DFT results

* Bi2SnRh3 [Cmcm]: r²SCAN E_form -0.3 eV atom⁻¹
* BaSrNi2As4 [Amm2]: r²SCAN E_form -0.8 eV atom⁻¹
* Sc4Sn2N [I4/mmm]: r²SCAN E_form -1.1 eV atom⁻¹
* FeHf3Sc3Te2 [Amm2]: r²SCAN E_form -0.6 eV atom⁻¹
* CuCaO2 [C2/m]: r2SCAN+U E_form -2.0 eV atom⁻¹
* CaCu2O3 [Cmmm]: r2SCAN+U E_form -1.6 eV atom⁻¹
* MgSO4 [F-43m]: r²SCAN E_form -2.0 eV atom⁻¹ [measured: MgSO4 (phase not stated): formation enthalpy -305 kcal/mol (298 K)]
* Ru2SmSi2 [I4/mmm]: r²SCAN E_form -1.0 eV atom⁻¹